| Crystal | Symmetry | System | Theory | Remark | Result |
|---|---|---|---|---|---|
| BiTe | P4/mmm | - | r2SCAN+D3(BJ) | doubtful: it includes the strain energy of another functional's geometry | energy difference ΔE vs. the rock salt (B1) structure 5.01 meV per atom |
| mercury oxide | No. 186 | - | r²SCAN | doubtful: this method may have relaxed the cell to another structure than the given one | energy difference ΔE vs. the rock salt (B1) structure 1.28 meV per atom |
| uranium antimonide | No. 194 | NiAs-type input structure | GGA-PBEsol | - | energy difference ΔE vs. the rock salt (B1) structure 73.52 meV per atom; Poisson's ratio νH in the Hill approximation 0.319; polycrystalline longitudinal elastic wave velocity vl 3.230 km s⁻¹; polycrystalline shear wave velocity 1.665 km s⁻¹; elastic Debye temperature θD 182.5 K |
| wurtzite zinc(II) selenide | No. 186 | - | PET-MAD-S 1.6 (machine-learned potential) | - | energy difference ΔE vs. the rock salt (B1) structure -320.7 meV per atom |